Simulation summary

Compound & Symmetry & System & Functional & Remark & Result \\
\hline
Cl6 Cs1 Ir1 Mg1 & P312 & - & DFT-HSE06 & - & computed min. direct gap 3.949 eV \\
C30H36Br2N2O4 & P-1 & at 1.5 GPa & HISS & - & electron effective mass m* 2.68 m_0 \\
Ge1 S7 Sb4 & P3̄m1 & - & r²SCAN+rVV10 & - & V/N 23.5 Å^3/atom \\
Sb2TeSe2 & C2/m & - & HSE06+D3(BJ) & - & computed band gap 0.32 eV \\
F6 Hf1 Li2 & P3̄1m & - & DFT-HSE06 & - & computed band gap 9.92 eV \\
Bi3 S4 & R3̄m & - & HSE06+D3(BJ) & - & electronic density of states near the Fermi level (within about 0.2 eV) 0.299 states/eV per atom \\
Cd1 F6 Hf1 & P4/mmm & ordered P4/mmm structure with 33% unlike-atom pairs & DFT-PBEsol & - & V/N 19.6 Å^3/atom \\
NaSeO4 & P-1 & - & DFT-r2SCAN & doubtful & reciprocal of the direction-averaged inverse hole effective mass 7.496 m_0 \\
Hg8Cd2SeS5Te4 & Cm & - & DFT-HSE06 & - & computed band gap 0.00 eV \\
Ba2 S1 Se1 Te2 Ti1 & Immm & using the Ba₂ZrSTe₂Se cell parameters & DFT-PBEsol & - & electronic density of states near the Fermi level (within about 0.2 eV) 0.290 states/eV per atom \\
Cu1 Nb1 & Pm3̄m & - & WC & - & electronic density of states near the Fermi level (within about 0.2 eV) 0.661 states/eV per atom; mean magnitude of the group velocity on the Fermi surface 4.137 10⁵ m/s \\
Cl6 Re1 & P3̄1m & biaxial ε∥ = +2%, (0001) plane & r²SCAN+rVV10 & - & lattice strain Δd/d0 of the (0001) planes -0.441 % \\